- gallium bismuth arsenide (Ga8BiAs7) (space group F-43m, #216): r2SCAN non-SOC r2SCAN band gap 0.22 eV
- cobalt telluride (Co3Te4) (space group C2/m, #12): r2SCAN max. atomic-sphere spin moment ms 1.74 μB